Computed values

An F atom (in a molecule with no bond to the surface; bonded to H; accepting 2 H bonds from O, donating an H bond to O) of intact adsorbed HF on OH-terminated amorphous InGaZnO4 (6.9 OH nm⁻²) (adsorbed at an areal density of 0.86/nm²) was studied in r2SCAN+rVV10 (remark: one small patch, and a learned potential made the glass; the surface is metastable, as it has a lower form; at best metastable, as a reacted form is lower; a bond of the surface opens), where its length of the F–H bond equals 1.07 Å, its shortest HB length rHB (H to acceptor, accepted from O–H) equals 1.79 Å, its hydrogen-bond distance from the donated H to the O acceptor equals 1.30 Å and its height z (z = 0 at the top heavy atom of the adsorbate-free surface) equals 0.0 Å.